Computed values

Formula; Space group; Theory; Volume [Å³/atom]
Sc7SiS5; Cmcm; r2SCAN; 18